ordered Na0.5Li0.5TaO3 [Cmmm]
functional: r²SCAN
lattice parameter a: 7.661 angstrom
cell parameter along the b axis: 7.699 angstrom
lattice constant c: 3.943 angstrom
theoretical density: 6.965 g/cm³
avg. NN distance rNN: 2.068 angstrom